wurtzite GaN, W_{Ga}, charge +1, spin 1, about C3v symmetry, nucleus: Ga with 4 N at 1.94 to 1.98 Å, 3.28 Å from the atom with the most spin, mean of 3 alike
functional: DD-PBE0 on HSE06 geometries
remark: the isotropic part lacks core polarization
A_iso(⁶⁹Ga): 45.3 MHz
dipolar hyperfine coupling T(⁶⁹Ga) (A∥ = A_iso + 2T): 2.43 MHz

rutile SnO2, Sb_{Sn}–Zn_{Sn} center, charge +1, spin 1, about C1 symmetry, nucleus: Sn with 6 O at 2.02 to 2.17 Å, 4.92 Å from the atom with the most spin
functional: HSE
remark: the isotropic part lacks core polarization
Fermi contact term of the ¹¹⁹Sn hyperfine interaction: 76.2 MHz
axial component b of the tin-119 hyperfine tensor (A∥ = A_iso + 2b): 3.17 MHz

pristine (110) facet of InP, reaction H2S(g) → SH* + H* (dissociative adsorption; SH goes to the In atom and H to the P atom) at two top atoms that face each other across a trough (bare In and bare P), simulation cell of area 1.47 nm²
functional: RPBE//r2SCAN+rVV10
remark: r2SCAN+rVV10 missed its lab check on barriers
activation energy Ea measured from the adsorbed state: 0.20 eV
transition state energy ETS referenced to the non-interacting reactants: -0.12 eV
backward energy barrier: 0.26 eV

alpha-Al2O3 (space group R-3c), interstitial Mo, charge +1, spin 1/2, about Ci symmetry, nucleus: Al with 6 O at 1.83 to 2.00 Å, 2.85 Å from the atom with the most spin, mean of 2 alike
functional: PBEsol on HSE06 geometries
net spin within the atom's Voronoi cell: 0.006 electrons

gaseous P(OEt), name: ethoxophosphorus
functional: G0W0@ωB97X-D3(BJ)//ωB97X-D3(BJ)
remark: not checked against measurements
EB of occupied level 13 (numbered from the HOMO, degenerate levels grouped): 18.6 eV
EB of occupied level 14 (numbered from the HOMO, degenerate levels grouped): 19.3 eV
EB of occupied level 15 (numbered from the HOMO, degenerate levels grouped): 21.2 eV
EB of occupied level 16 (numbered from the HOMO, degenerate levels grouped): 24.9 eV
EB of occupied level 17 (numbered from the HOMO, degenerate levels grouped): 32.0 eV

SiHF3(ads) on CoSi2(110) with Co/Si termination
functional: optB88-vdW//rev-vdW-DF2
remark: the same calculation in rev-vdW-DF2 missed its lab check
E_ads (negative if bound): -0.29 eV
formation energy w.r.t. HF(g) + SiH4(g) + H2(g): -4.36 eV

a-In-Ga-O (cation ratio In:Ga = 1:2), O atom (bonded to 2 In and 2 Ga at 1.96 to 2.42 Å), defect-free quenched configuration #8
functional: r²SCAN
remark: such values missed their lab check; a learned potential made the glass
¹⁷O NMR quadrupolar coupling parameter C_Q: 2.96 MHz
quadrupolar asymmetry: 0.41

amorphous InGaZnO4 of low density (5.24 g/cm³), O atom (bonded to 2 In and 1 Zn; 3.59 Å from the defect) at an O vacancy with one H 2.6 Å away (charge -1; as H on metal; the missing O was bonded to 2 In and 2 Zn; the metals nearest to the vacant site are In at 1.6 Å, In at 2.0 Å, Zn at 2.2 Å, Zn at 2.3 Å and Ga at 3.4 Å)
functional: r²SCAN
remark: not checked against measurements; a learned potential made the glass; metals trap two of the electrons, and in HSE06 such forms are almost never as stable as charge +1; without the cell's charged background, about 0.2 eV higher per unit of positive charge; with the core hole its sign may differ
initial-state oxygen 1s core-electron binding energy minus its mean value in the film without defects: -1.05 eV
initial-state O 1s core-level binding energy shift relative to the same atom in the defect-free structure: -0.30 eV

the reaction MoO2Br2* → MoOBr2* + O* on Mo(321) precovered with 10.8 H per nm², 1.11 nm² cell
functional: rev-vdW-DF2
remark: further bonds break past the saddle
Mo–O distance in the transition state, breaking bond: 2.60 Å
TS imaginary mode frequency with a frozen slab (absolute value): 78 1/cm
transition-state net Bader charge of the adsorbate: -2.29 e
ZPVE correction to the forward barrier height: -0.02 eV

antipolar orthorhombic Pbca HfO2 with cation fractions of 6.25% aluminum and 6.25% niobium, coherent with the (001) plane of the polar phase at 0% biaxial strain, in its own most stable orientation, one SQS supercell (Hf28Al2Nb2O64)
functional: DFT-LDA
remark: not checked against measurements
energy above the polar Pca2_1 film: 3.0 meV per formula unit

ZrO2(001) (monoclinic, clean surface), etch step *ZrCl3 + *O + HCl(g) → *ZrCl3-Cl + *O-H (HCl splitting its H-Cl bond; once the site has reacted with 3 HCl), in-plane cell area of 1.07 nm²
functional: r2SCAN+rVV10
remark: not checked against measurements; the surface is metastable, as it has a lower form
ΔE_ads prior to reaction (< 0 when bound): -0.42 eV

gas-phase dissociative ionization e⁻ + LaPhCl2 → LaPhCl⁺ + Cl + 2 e⁻
functional: ωB97M-V//ωB97X-D3(BJ)
remark: not checked against measurements
0 K thermochemical threshold energy: 10.63 eV

hydroxylated wurtzite ZnO(0001), with 5.6 bridging OH per nm², O atom (in C2H6InO; bonded to H and In, and to Zn of the surface) of the adsorbed product of the step O-InEt2* + H2O → O-InEt(OH)* + C2H6 (earlier: InEt3 binds at O-H and loses Et as C2H6), coverage 0.92 per nm²
functional: r2SCAN ΔSCF on r2SCAN+rVV10 geometries
remark: not checked against measurements; the slab has an unscreened polarization field; the product may have lower forms
ΔBE(O 1s) vs. gas-phase H2O (reference O bonded to 2 H): -5.25 eV
initial-state contribution to the O 1s core-level shift relative to O bonded to 2 H in gas-phase H2O: -1.70 eV
O 1s final-state shift (screening part only) vs. O bonded to 2 H in H2O(g): -3.55 eV

bare Ru(0001) substrate, ordered monolayer of the carboxylic acid C8H8O2 (R-COOH → RCOO* + ½ H2, R = benzyl), 4.54 × 10¹⁴ molecules/cm², 2 per cell
functional: optB88-vdW on rev-vdW-DF2 geometries
remark: this kind of calculation missed its lab check; such changes were mostly too negative; noisy by about 0.05 eV
work function change upon coating: -1.33 eV

polar orthorhombic (Pca21) HfO2 with Y on 6.25% of the cation sites and compensating vacancies on 1.56% of the O sites, clamped to the polar phase's (001) plane at -3% biaxial strain, in its own lowest orientation, one quasi-random Hf30Y2O63 cell
functional: r2SCAN+rVV10
effective coordination number of Y: 6.3
average length of bonds to Y: 2.245 Å
effective coordination number of Hf: 6.7
average length of bonds to Hf: 2.120 Å
effective coordination number of O: 3.4
average length of bonds to O: 2.123 Å

Hf(NMe2)4 adsorbed on 4H-SiC(000-1), with one H on each top C atom, not dissociated, surface concentration 1.02E14 cm-2
functional: RPBE-D3//r2SCAN+rVV10
remark: not checked against measurements
adsorption energy E_ads (negative = exothermic): -0.84 eV